DFT results

compound & symmetry & method & volume [Å³ per atom] \\
\hline
SrCu$_2$O$_3$ & #65 & MACE-MPA-0 (machine-learned potential) & 13.7 \\
HgZn3S2Te2 & P3m1 & DFT (PBEsol) & 24.9 \\
GaAl$_2$BAs$_4$ & #160 & GFN1-xTB (tight binding) & 20.1 \\
SrCuIrGe$_2$ & #119 & PET-OMat-S (machine-learned potential) & 19.4 \\